DFT results

A neutral Li interstitial (Li_i) in trigonal ordered Sc0.5Ga0.5N (#156) (36-atom cell, μ_i = μ_i(pure element)) was studied in SevenNet-0 (machine-learned potential), where its defect formation energy equals -0.02 eV. Within SevenNet-l3i5 (machine-learned potential), neutral interstitial Si (Si_i) in orthorhombic Ga2SiO5 (#62) (32-atom cell, μ_i = μ_i(pure element)) is found to have a defect formation energy of 3.81 eV. Within GGA-PBEsol, a neutral In antisite on the Ga site (In_Ga) in rhombohedral IGZO (#160) (28-atom cell, μ_i = μ_i(pure element)) is found to have a defect formation energy of 1.39 eV. A neutral Al antisite on the In site (Al_In) in rhombohedral InAlO3 (#155) (40-atom cell, μ_i = μ_i(pure element)) was studied in PET-OMAD-S (machine-learned potential), where its defect formation energy equals -3.42 eV.